According to DFT (PBEsol), a neutral Te vacancy (next to 1 Mo and 2 Re) in MoReS2Te2 in Imm2 (24-atom cell, from the pure elements) has a formation energy of 2.37 eV.

At the PET-OMat-S (machine-learned potential) level, a neutral Sn vacancy (next to 1 Ge and 3 Sn) in SnGe3 in P3m1 (36-atom cell, Sn-rich) shows a formation energy of 0.04 eV.

According to DFT (PBEsol), the point defect Vac_{Ti}^0 in BaPbTi2O6 in No. 99 (30-atom cell, from the pure elements) has a formation energy of 12.59 eV.

According to DFT (PBEsol), the point defect H_{i}^0 in willemite-II silicon nitride in No. 220 (28-atom cell, N-rich) has a formation energy of 2.91 eV.

According to DFT (LDA), a neutral Ge vacancy in WGe2 in I4/mmm (27-atom cell, W-rich) (remark: doubtful: it includes the strain energy of another functional's geometry) has a formation energy of 1.59 eV.

At the DFT (LDA) level, the point defect Vac_{N}^0 (next to 4 Si) in ordered Ge0.5Si2.5N4 in No. 166 (28-atom cell, from the pure elements) (remark: doubtful: it includes the strain energy of another functional's geometry) shows a formation energy of 5.53 eV.

At the DFT (PBEsol) level, a neutral Al vacancy in In3Al2GaN6 in Cm (36-atom cell, from the pure elements) shows a formation energy of 8.83 eV.

According to DFT (PBEsol), the point defect Vac_{P}^0 in cubic gallium phosphide (32-atom cell, Ga-rich) has a formation energy of 2.76 eV.

According to PET-OMat-S (machine-learned potential), the point defect Vac_{Se}^0 (next to 2 Ti and 1 Zr) in ordered Zr0.5Ti0.5Se2 in No. 10 (under +2.4% of biaxial strain in the (100) plane, 24-atom cell, from the pure elements) (remark: doubtful: it includes the strain energy of another functional's geometry) has a formation energy of 1.54 eV.

According to DFT (r2SCAN), a neutral Ga-on-N antisite (site 3 of 4) in Ga3N2P in P3m1 (36-atom cell, from the pure elements) (remark: doubtful: it includes the strain energy of another functional's geometry) has a formation energy of 4.38 eV.

At the PET-MAD-S 1.6 (machine-learned potential) level, the point defect Se_{S}^0 (site 2 of 2) in SeS (selenium monosulfide) in No. 5 (24-atom cell, S-rich) (remark: doubtful: it relaxed to a cell whose proportions differ from the given one's by over 8%) shows a formation energy of -0.11 eV.

According to DFT (PBEsol), the point defect Li_{i}^0 in CuZnO2 in No. 156 (36-atom cell, from the pure elements) has a formation energy of -1.89 eV.